* cubic SrPbFeNbO₆ (F4̄3m, #216): WC (remark: not the ground state; doubtful: the run may have ended in a false, metastable or unconverged electronic or spin state) magnetization M 0.1 μB/atom